Calculated properties

Within HSE06 ΔSCF on r2SCAN geometries, an In atom (neighbours O at 2.05, 2.15, 2.17 and 2.21 Å; H at 1.81 Å; nearest metal Zn at 3.20 Å; 1.81 Å from the defect) at an O vacancy holding one H (charge +1; as H on metal; the missing O was bonded to 2 In and 1 Zn; nearest metals In at 1.9 Å, In at 2.0 Å, In at 3.2 Å, Zn at 3.4 Å and In at 3.4 Å) in InGaZnO4 in a low-density amorphous state at 5.53 g/cm³ (remark: not checked against measurements; a learned potential made the glass; includes a lasting rearrangement of the glass; without the cell's charged background, about 0.2 eV higher per unit of positive charge) is found to have a ΔEB(In 3d) with respect to the pristine-film In average of -0.11 eV.